Computed values

WC predicts that intermetallic HfZrMo2 (P4/mmm) (at the lattice parameters of HfTaMo2) has a D(E) averaged from about 0.2 eV below to about 0.2 eV above E_F of 1.508 states/eV per atom and a Fermi-surface average of v_F of 4.237 10⁵ m/s.